Calculated properties

LAK on r²SCAN geometries run on InGaZnO4 (amorphous, low density, 5.24 g/cm³), O atom (bonded to 2 Ga and 2 Zn; 2.71 Å from the defect) at interstitial H (charge -1; as H on metal; nearest metals Zn at 1.6 Å, Zn at 2.6 Å, Ga at 2.7 Å, Zn at 3.1 Å and In at 3.1 Å) (remark: such values missed their lab check; a learned potential made the glass; usually not the lowest form at this charge) finished: nuclear quadrupole coupling constant C_Q of ¹⁷O = 2.89 MHz